Calculated properties

With r2SCAN meta-GGA, we obtain for LiBH4 [P63mc] an electronic permittivity of 2.62, a lowest optical vibration at Γ of -306 cm⁻¹ and a highest vibration at Γ, with the longitudinal shift of 2571 cm⁻¹.